Calculated properties

DFT (PBEsol) gives a (11$\bar{2}$0)-oriented surface of Mo$_{3}$NiGe$_{4}$ (space group R3) (NSP calculation) a surface energy γ of 1.8 J m⁻².
r2SCAN+D4 gives a (001)-oriented surface of Bi$_{3}$O$_{2}$S$_{2}$I (space group I4mm) a surface energy γ of 0.2 J m⁻².
r2SCAN+rVV10 predicts that a (10$\bar{1}$2)-oriented surface of In$_{2}$Bi (space group P6$_{3}$/mmc) has a surface energy γ of 0.5 J m⁻².
r2SCAN+rVV10 gives a (120)-oriented surface of ordered In$_{0.5}$Ga$_{0.5}$As (space group Pmn2$_{1}$) a surface energy γ of 0.7 J m⁻².
r2SCAN+rVV10 gives a (11$\bar{2}$2)-oriented surface of Zn$_{4}$GeTe$_{5}$ (space group P3m1) a surface energy γ of 0.5 J m⁻².
r2SCAN meta-GGA predicts that the (100) surface of HfMo2 (space group Fd-3m) has a surface energy γ of 3.0 J m⁻².
r2SCAN meta-GGA predicts that a (103)-oriented surface of MgAl$_{2}$SiP$_{4}$ (space group I$\bar{4}$2m) has a surface energy γ of 1.1 J m⁻².
r2SCAN meta-GGA gives a (100)-oriented surface of C15b NdMgNi$_{4}$ a surface energy γ of 1.6 J m⁻².
r2SCAN meta-GGA predicts that a (001)-oriented surface of Gd$_{3}$In$_{5}$ (space group Cmcm) has a surface energy γ of 1.0 J m⁻².
r2SCAN meta-GGA predicts that the (221) surface of Gd3AlS6 (space group Cmc21) has a surface energy γ of 0.6 J m⁻².
r2SCAN meta-GGA predicts that the (100) surface of BiAl2S4 (space group P4/nnc) has a surface energy γ of 0.3 J m⁻².
r2SCAN+rVV10 predicts that a (010)-oriented surface of K$_{2}$PdTe$_{2}$ (space group Immm) has a surface energy γ of 0.5 J m⁻².
r2SCAN meta-GGA predicts that the (10-17) surface of Pb5ThHf4O15 (space group R3c) (remark: perhaps lowered by a distortion) has a surface energy γ of 1.1 J m⁻².
r2SCAN meta-GGA predicts that a (001)-oriented surface of Na$_{2}$Li$_{2}$Sr$_{2}$CaSi$_{2}$N$_{6}$ (space group Cm) (remark: may be polar) has a surface energy γ of 0.9 J m⁻².
r2SCAN meta-GGA predicts that the (130) surface of YHf2Re6 (space group Cmcm) has a surface energy γ of 2.7 J m⁻².
r2SCAN meta-GGA gives a (112)-oriented surface of Pb$_{15}$CrS$_{32}$ (space group I4) (remark: may be polar) a surface energy γ of 0.4 J m⁻².
r2SCAN+rVV10 gives a (010)-oriented surface of PbSnP$_{4}$N$_{8}$ (space group Pc) a surface energy γ of 1.6 J m⁻².
r2SCAN+rVV10 predicts that a (001)-oriented surface of MgInGaS$_{4}$ (space group P4$_{1}$22) has a surface energy γ of 0.7 J m⁻².
r2SCAN meta-GGA gives a (01$\bar{1}$8)-oriented surface of Ba$_{4}$Ce$_{2}$BiNbO$_{12}$ (space group R$\bar{3}$) a surface energy γ of 0.8 J m⁻².
r2SCAN+rVV10 gives a (001)-oriented surface of Ag$_{7}$Hg$_{4}$AlSn$_{3}$MoTe$_{8}$Se$_{8}$ (space group P1) a surface energy γ of 0.5 J m⁻².
r2SCAN+rVV10 predicts that a (10$\bar{1}$0)-oriented surface of sulfur (space group P3$_{2}$21) has a surface energy γ of 0.2 J m⁻².
r2SCAN meta-GGA predicts that a (20$\bar{1}$)-oriented surface of Y$_{3}$Hf$_{5}$N$_{9}$ (space group Cm) has a surface energy γ of 1.7 J m⁻².
r2SCAN+rVV10 predicts that a (3$\bar{1}$$\bar{2}$1)-oriented surface of (CO$_{2}$)(TeF$_{6}$) (space group R$\bar{3}$) has a surface energy γ of 0.1 J m⁻².
r2SCAN meta-GGA predicts that a (21$\bar{3}$1)-oriented surface of thorium diboride (space group P6/mmm) has a surface energy γ of 1.9 J m⁻².
r2SCAN meta-GGA predicts that a (01$\bar{1}$2)-oriented surface of Sr$_{2}$LaN$_{2}$Cl (space group P$\bar{3}$m1) has a surface energy γ of 0.5 J m⁻².
r2SCAN meta-GGA predicts that the (0001) surface of Li24CuZn7P4 (space group P3m1) has a surface energy γ of 0.5 J m⁻².
r2SCAN meta-GGA predicts that a (10$\bar{1}$0)-oriented surface of MgPt$_{3}$ (space group P6$_{3}$/mmc) has a surface energy γ of 1.6 J m⁻².
r2SCAN meta-GGA gives a (101)-oriented surface of BaSrGe (space group Pnma) a surface energy γ of 0.6 J m⁻².
r2SCAN+rVV10 predicts that a (2$\bar{1}$$\bar{1}$3)-oriented surface of (SF$_{6}$)(F$_{2}$) (space group R$\bar{3}$) has a surface energy γ of 0.1 J m⁻².
r2SCAN meta-GGA predicts that a (001)-oriented surface of Ni$_{5}$PtZn$_{2}$ (space group I4/mmm) has a surface energy γ of 2.0 J m⁻².
r2SCAN meta-GGA predicts that the (0001) surface of LiTl2In3F12 (space group R-3m) (another cut) (remark: may be polar) has a surface energy γ of 1.2 J m⁻².
r2SCAN meta-GGA gives a (210)-oriented surface of KInH$_{4}$ (space group Pnma) a surface energy γ of 0.1 J m⁻².